First-principles data

Task: estimate the DFT-r2SCAN result for monoclinic Zr10Al29 (C2/m) (without spin polarization).
Answer: formation energy per atom -0.49 eV atom⁻¹

Task: estimate the r2SCAN+rVV10 result for Bi3ScS6 (Ia-3).
Answer: computed band gap Eg 2.11 eV